Computed values

## Al2TiMg (P4/mmm)
r2SCAN results
optical dielectric constant (real part, 633 nm): 4.3
ε″(633 nm): 21

## BiAu2Ag (P4/mmm)
r2SCAN results
optical dielectric constant (real part, 633 nm): -11
ε″(633 nm): 24

## AuRhZr6 (Pm-3)
r2SCAN results
optical dielectric constant (real part, 633 nm): -11
ε″(633 nm): 30

## Sn3Ru4Hf (I4/mmm)
r2SCAN results
optical dielectric constant (real part, 633 nm): 13
ε″(633 nm): 19

## Ga2Ni2Sr (Fddd)
r2SCAN results
optical dielectric constant (real part, 633 nm): -5.8
ε″(633 nm): 11

## Pd6As2Se (C2/m)
r2SCAN results
optical dielectric constant (real part, 633 nm): -5.4
ε″(633 nm): 19

## In2Rh3Zr (Cmmm)
r2SCAN results
optical dielectric constant (real part, 633 nm): 6.4
ε″(633 nm): 18

## Al2Au7Ag (I4/mmm)
r2SCAN results
optical dielectric constant (real part, 633 nm): -21
ε″(633 nm): 7.3

## La4Sr2Sb3O2 (I4/mmm)
r2SCAN+rVV10 results
optical dielectric constant (real part, 633 nm): 5.4
ε″(633 nm): 3.8

## Zn5PtNi2Mg2 (P4/mbm)
r2SCAN results
optical dielectric constant (real part, 633 nm): -6.3
ε″(633 nm): 19

## Mg17In12 (I-43m)
r2SCAN results
optical dielectric constant (real part, 633 nm): -37
ε″(633 nm): 25

## ZnIr3 (C2/m)
r2SCAN results
optical dielectric constant (real part, 633 nm): -10
ε″(633 nm): 36

## YPd8Pt4 (I4/mmm)
r2SCAN results
optical dielectric constant (real part, 633 nm): -9.4
ε″(633 nm): 19

## V2TiC2 (Immm)
r2SCAN results
optical dielectric constant (real part, 633 nm): 5.1
ε″(633 nm): 22

## HoInTe2 (R-3m)
r2SCAN+rVV10 results
optical dielectric constant (real part, 633 nm): 16
ε″(633 nm): 2.4

## IrRh2Y4 (R-3m)
r2SCAN results
optical dielectric constant (real part, 633 nm): -6.0
ε″(633 nm): 16

## Ni2PdZn4 (I4/mmm)
r2SCAN results
optical dielectric constant (real part, 633 nm): -10
ε″(633 nm): 15

## Ca2NiP (Amm2)
r2SCAN results
optical dielectric constant (real part, 633 nm): 1.4
ε″(633 nm): 11

## Ga4PtPdSr2 (Amm2)
r2SCAN results
optical dielectric constant (real part, 633 nm): -8.3
ε″(633 nm): 12

## Zn3AgMg4 (R-3m)
r2SCAN results
optical dielectric constant (real part, 633 nm): -32
ε″(633 nm): 12

## Al2Au2Th (P4/nmm)
r2SCAN results
optical dielectric constant (real part, 633 nm): 2.3
ε″(633 nm): 21

## Hf3Si2 (P4/mbm)
r2SCAN results
optical dielectric constant (real part, 633 nm): 6.3
ε″(633 nm): 18

## Al2YbGe2 (P-3m1)
r2SCAN results
optical dielectric constant (real part, 633 nm): 14
ε″(633 nm): 12

## Ru3Tb2Si5 (Ibam)
r2SCAN results
optical dielectric constant (real part, 633 nm): 8.5
ε″(633 nm): 15